r2SCAN meta-GGA run on Mo3Si (Pm-3n), Li migration by the interstitial mechanism finished: net atomic charge of Li from Bader analysis, lowest-energy state = 0.75 e, m_Li, lowest-energy state = 0 μ_B, defect-induced volume change upon relaxation, lowest-energy state = 11.2 Å^3, minimum Li-Mo distance in the ground state = 2.09 angstrom, minimum Li-Si distance in the ground state = 2.24 angstrom